First-principles data

PBE run on trigonal Mg2CdO3 (space group P-3m1) finished: average volume per atom = 10.9 Å3/atom
PET-OMat-S (machine-learned potential) run on Cu2ZrPd (space group P4/mmm) finished: average volume per atom = 15.4 Å3/atom
PBEsol run on Cs2TeBrCl5 (space group I4mm) finished: average volume per atom = 32.3 Å3/atom
PET-OMat-S (machine-learned potential) run on tetragonal Si2GeC (space group P-4m2) finished: average volume per atom = 15.3 Å3/atom